Computed values

## Y8Rh3Si9 (No. 6)
r2SCAN results
ΔEf: -0.95 eV atom⁻¹